DFT results

* SnGeSb₄Te₈ (Cm, #8), -1.2% biaxial strain parallel to (001): DFT-PBEsol energy difference ΔE with respect to the unstrained lattice 2.579 meV per atom, average in-plane stress (tensile positive) -1.079 GPa
* α-LiAlO₂, -1% [0001] uniaxial strain: PET-OMat-S+D3(BJ) (machine-learned potential) energy difference ΔE with respect to the unstrained lattice 0.714 meV per atom, uniaxial tensile stress (negative in compression) -2.860 GPa
* LN-type ZnTiO₃, +1.5% [1-100] uniaxial strain: rigid-ion Morse (force field) energy difference ΔE with respect to the unstrained lattice 1.947 meV per atom, uniaxial tensile stress (negative in compression) 4.087 GPa
* InF₃ (Pm-3m, #221), (110) biaxial strain, ε∥ = -3%, ε⊥ = 0: MACE-MPA-0+D3(BJ) (machine-learned potential) energy difference ΔE with respect to the unstrained lattice 20.00 meV per atom, average in-plane stress (tensile positive) -6.284 GPa
* Ta₂NbSi₆ (C222, #21), +1.2% [010] uniaxial strain: PET-MAD-S 1.6 (machine-learned potential) energy difference ΔE with respect to the unstrained lattice 1.858 meV per atom, uniaxial tensile stress (negative in compression) 3.512 GPa
* AuCu₃Sn₄ (C2/m, #12), sheared by +4.5% between the [010] and [100] axes: PET-OMAD-S (machine-learned potential) energy difference ΔE with respect to the unstrained lattice 4.477 meV per atom, σ_shear 1.641 GPa
* B20 CoGe, sheared by +1.8% between the [001] and [110] axes: DFT (LDA) energy difference ΔE with respect to the unstrained lattice 1.175 meV per atom, σ_shear 1.790 GPa
* Ti₂Si₃C₅ (R3m, #160), +0.8% [1-100] uniaxial strain: DFT-r2SCAN energy difference ΔE with respect to the unstrained lattice 0.743 meV per atom, uniaxial tensile stress (negative in compression) 2.700 GPa
* KRbAl₂Ge₂O₈ (P3, #143), +2% biaxial strain parallel to (0001): DFT-r2SCAN energy difference ΔE with respect to the unstrained lattice 3.755 meV per atom, average in-plane stress (tensile positive) 2.140 GPa
* Ge₃Si (P3m1, #156), +1.2% [11-20] uniaxial strain: GFN1-xTB (tight binding) energy difference ΔE with respect to the unstrained lattice 0.903 meV per atom, uniaxial tensile stress (negative in compression) 1.060 GPa
* Ta₃Mo₂C₅ (Immm, #71), +1% biaxial strain parallel to (100): MACE-MPA-0 (machine-learned potential) energy difference ΔE with respect to the unstrained lattice 4.397 meV per atom, average in-plane stress (tensile positive) 6.330 GPa
* LiAg3Cl2Br2 (P4mm), -2% uniaxial strain along [100]: PET-OMAD-S (machine-learned potential) energy difference ΔE with respect to the unstrained lattice 0.704 meV per atom, uniaxial tensile stress (negative in compression) -0.560 GPa
* MgSnAs₂ (R3m, #160), +1.5% [0001] uniaxial strain: MACE-MPA-0 (machine-learned potential) energy difference ΔE with respect to the unstrained lattice 0.893 meV per atom, uniaxial tensile stress (negative in compression) 0.673 GPa
* W₃MoS₂Se₆ (P3m1, #156), -2% [1-100] uniaxial strain: PET-OMAD-S+D3(BJ) (machine-learned potential) energy difference ΔE with respect to the unstrained lattice 4.861 meV per atom, uniaxial tensile stress (negative in compression) -4.298 GPa
* TiGeSi₂N₄O₂ (P1, #1), +2.4% [010] uniaxial strain: DFT-PBEsol energy difference ΔE with respect to the unstrained lattice 3.657 meV per atom, uniaxial tensile stress (negative in compression) 3.788 GPa
* Al₂PAs (P3m1, #156), +3% biaxial strain parallel to (0001): MACE-MPA-0 (machine-learned potential) energy difference ΔE with respect to the unstrained lattice 20.21 meV per atom, average in-plane stress (tensile positive) 4.740 GPa